When CaSn3SeS3 in P4/mmm is calculated with DFT (LDA) (remark: doubtful: it includes the strain energy of another functional's geometry), the mixing enthalpy with respect to Pm-3m CaSn3Se4 and Pm-3m CaSn3S4 is 12.91 meV atom⁻¹.
When CaSn3Se2S2 in P4/mmm is calculated with DFT-PBE (remark: doubtful: the cell and its end members may not have kept one structure), the mixing enthalpy with respect to Pm-3m CaSn3Se4 and Pm-3m CaSn3S4 is 18.15 meV atom⁻¹.